Q: What does transition-state theory on PBEsol with r2SCAN+rVV10's prefactor give for one adsorbed Na atom on an Rh(100) substrate (remark: the same calculation in r2SCAN+rVV10 missed its lab check on barriers)?
A: The rate per path of hopping in the easiest direction (25 °C) is 2.1e+10 s⁻¹ and the rate per path of hopping in the easiest direction (100 °C) is 5.3e+10 s⁻¹.

Task: estimate the r2SCAN on HSE06 geometries result for Sc on Hf's site next to Sn on Hf's site in monoclinic HfO2 (space group P21/c) (charge 0, spin 1/2, about C1 symmetry).
Answer: net spin on all the Hf atoms -0.04 electrons, net spin on all the O atoms 1.05 electrons, net spin on all the Sc atoms -0.01 electrons and net spin on all the Sn atoms 0.00 electrons

Q: What does RPBE on rescaled rev-vdW-DF2 geometries give for a single zinc atom substituted into the ruthenium lattice 0.3 Å beneath the (10-11) face (remark: the same calculation in rev-vdW-DF2 missed its lab check on pure metals)?
A: The substitution energy (Zn taken from solid Zn, Ru returned to solid Ru) is -0.65 eV and the segregation energy (from the like site 4.4 Å deep, negative if this site is favored) is -1.12 eV.

Task: estimate the HSE06 on r2SCAN geometries result for an O atom (bonded to 2 In and 1 Zn; 3.11 Å from the defect) at interstitial H (charge -1; as H on metal; nearest metals Zn at 1.6 Å, Ga at 2.9 Å, In at 3.0 Å, Zn at 3.0 Å and In at 3.5 Å) in a-In–Ga–Zn–O with cation ratio In:Ga:Zn = 2:1:2 (remark: such values missed their lab check; a learned potential made the glass; usually not the lowest form at this charge).
Answer: quadrupole coupling C_Q of ¹⁷O 6.38 MHz

Q: What does optB88-vdW//rev-vdW-DF2 give for CH2OH adsorbed on Ir(111) precovered with 2.5 Me-amd per nm² (1.61 nm² cell, Me-amd: N,N'-dimethylacetamidinate) (remark: the same calculation in rev-vdW-DF2 missed its lab check on clean surfaces; the clean surface's cell may differ in width)?
A: The change in adsorption energy from the clean surface (positive if weaker) is 0.12 eV.

Task: estimate the DFT-r2SCAN result for Li on the Ga site next to P on the N site in GaN (gallium(III) nitride) (most favourable atomic arrangement for each defect charge) (remark: not checked against measurements).
Answer: lowest principal value of the elastic dipole (positive if it expands the crystal) (charge -1, Fermi level at the valence band top) 9.3 eV, middle principal value of the elastic dipole (positive if it expands the crystal) (charge -1, Fermi level at the valence band top) 16.6 eV and highest principal value of the elastic dipole (positive if it expands the crystal) (charge -1, Fermi level at the valence band top) 16.6 eV

Q: What does r2SCAN+rVV10 give for a surface Al atom (bonded to 8 Al, and to C of the adsorbate; level with the adsorbate-free surface's top heavy atom; one of 2 alike) beside the adsorbed product of the step Co(C5H5)(CO)* → Co(C5H5)* + CO* (earlier: CoCp(CO)2 dissociates at its bond to CO) on clean Al(111) (θ = 0.91 nm⁻²) (remark: the product may have lower forms)?
A: The shortest bond length Al-Al is 2.70 Å, the longest bond length Al-Al is 2.86 Å and the bond length Al-C (to the adsorbate) is 2.10 Å.

Q: What does r2SCAN molecular dynamics give for one impact of a neutral 35 eV Ar atom on clean Si0.5Ge0.5(100)-p(2×2) surface with buckled dimers (θi = 0°, aim point 0.1 Å off the centre of the largest gap between the top atoms, impact parameters 0.51 Å to Ge (2.9 Å below the top) and 1.52 Å to Ge (4.3 Å below the top), T = 0 K, depth zero at the host's topmost atom and positive inward) (remark: one trajectory, not a mean)?
A: The gain in potential energy (at 196.3 fs) is 17.30 eV and the gain in potential energy (at 448.3 fs) is 10.74 eV.

Q: What does DFT-r2SCAN give for an In atom (bonded to 4 O; to 5 O without the defect; 3.31 Å from the defect) at interstitial H (charge +1; as a hydroxyl; nearest metals Zn at 2.3 Å, Zn at 2.4 Å, Zn at 2.5 Å, Zn at 2.8 Å and In at 3.3 Å) in amorphous InZnO_x (In/Zn = 1/3) (remark: not checked against measurements; a learned potential made the glass; includes a lasting rearrangement of the glass; without the cell's charged background, about 0.2 eV higher per unit of positive charge; with the core hole its sign may differ)?
A: The initial-state In 1s binding-energy shift (relative to its element's mean in the defect-free film) is 0.34 eV and the initial-state In 1s binding-energy shift (relative to the same atom without the defect) is 0.21 eV.

Q: What does DLPNO-CCSD(T)/CBS//B3LYP-D4 plus ωB97M-V/SMD solvation give for Al–O bond cleavage by HCl in the aluminum silicate cluster model Al(OH)2(H2O)-OSi(OH)3 in aqueous solution (3 more waters included explicitly, 1 mol dm⁻³ etchant with its components already associated, metal first takes up the new ligand) (remark: this method missed its lab check; includes the metal's uptake of water; the metal may hold too few waters; forms with a further bridge, which can be much lower, were left out)?
A: The Gibbs energy of the reactant complex relative to the separated reactants (25 °C) is -46.2 kJ/mol.

Q: What does ωB97M-V/C-PCM//B3LYP-D4 give for neutral hydrolysis of the Ta–N bond of TaO(OH)2-NHTaO(OH)2 (a model cluster for the oxidized tantalum nitride surface) in water (+3 explicit H2O, pure H2O, hydrolysis) (remark: this method missed its lab check; includes the metal's uptake of water; the metal may hold too few waters; forms with a further bridge, which can be much lower, were left out)?
A: The Gibbs energy of the reactant complex relative to the separated reactants (25 °C) is -157.1 kJ/mol, the Gibbs energy of the transition state relative to the separated reactants (Ta-N breaks, 25 °C) is -101.0 kJ/mol and the Gibbs energy of the product complex relative to the separated reactants (25 °C) is -198.9 kJ/mol.

Q: What does transition-state theory on RPBE with PBEsol's prefactor give for Pt/Nb(110), single adatom at a close-packed step (remark: the same calculation in r2SCAN+rVV10 missed its lab check on barriers; the slab's magnetism may be an artefact; the prefactor is assumed, and may be tenfold off)?
A: The rate per path of descending the step by exchange (25 °C) is 0.39 s⁻¹, the rate per path of descending the step by exchange (100 °C) is 130 s⁻¹, the rate per path of descending the step by exchange (250 °C) is 90000 s⁻¹ and the rate per path of descending the step by exchange (400 °C) is 3.4e+06 s⁻¹.

Task: estimate the TASK result for a Ga dangling bond (backed by three N) with added SH near the interface of Al2SiO5 on GaN(0001) (distance from interface 1 0.8 Å, within GaN, (0001) Ga-face in contact with Al2SiO5) (remark: one site in one model; a lower structure may be missing; the passivant also bonds to other atoms; a nearby site is lower; a lower state of another sort isn't counted; includes a wider rearrangement of the stack; its depth differs with its charge; the same calculation in HSE06 missed its lab check).
Answer: transition level above valence band of GaN (+2/0) 1.02 eV

Task: estimate the DFT-r2SCAN result for B on the Al site next to a H interstitial in AlN (aluminum nitride) (total spin moment of 1 μB in the 0 charge state and 0 μB in the -1 charge state, with a metastable structure in the -1 charge state) (remark: one charge is never the lowest (negative U); such energies were too low in their lab check).
Answer: vertical photoionization energy (electron release from charge -1) 1.87 eV and vertical emission energy if radiative (hole capture at charge -1) 3.04 eV

Q: What does r2SCAN + T-matrix and Boltzmann transport give for an As interstitial in rhombohedral ZnInGaO4 (indium gallium zinc oxide) (space group R3m) (ordered host, 1×10²⁰ defects per cm³ in charge state +3, at 300 K, within the RTA, excluding free-carrier scattering) (remark: this method missed its lab check on dopants that give free carriers; the defect's scattering is probably a little low; the real, disordered material conducts heat much less well; rough, as an atom is too loosely held to be harmonic)?
A: The phonon frequency (below which 50% of the heat is carried) is 1.6 THz and the phonon mean free path (below which 50% of the heat is carried) is 84 nm.

Task: estimate the r2SCAN ΔSCF result for an O atom (bonded to 4 Hf at 2.12 to 2.21 Å; 2.6 Å from the defect's centre; 4.6 Å into the monoclinic HfO2(001) from the electrode's outer plane) at an O vacancy (2.0 Å into the monoclinic HfO2(001) from the electrode's outer plane) in a stack of metal-insulator-metal stack (monoclinic HfO2(001), TaN(001) electrodes) (remark: atoms' shifts narrowly missed their lab check; one small model of the interface; the stack has a lower, rebuilt form; atoms move off their sites).
Answer: core-level O 1s binding-energy shift (relative to the same atom without the defect) -0.06 eV